DFT results

With r²SCAN, we obtain for the (0001) facet of TlRhGeSeS3 (space group R-3) an ionization energy of 5.1 eV.
With r²SCAN+U+rVV10, we obtain for the (010) facet of LiCuO2 (space group Pmmn) an ionization energy of 6.4 eV.
With r²SCAN+rVV10, we obtain for the (001) facet of LiInHfZrS6 (space group C2/c) an ionization energy of 6.2 eV.
With r²SCAN+rVV10, we obtain for the (001) surface of IrOsSbTeSeS (space group P21) an ionization energy of 5.0 eV.